Calculated properties

formula  space group  system  theory  E_strain [meV/atom]  average in-plane normal stress (+ tensile, − compressive) [GPa]
silver diphosphide  P21/c, #14  (100)-plane biaxial strain: -1%  GGA-PBEsol  1.585  -1.402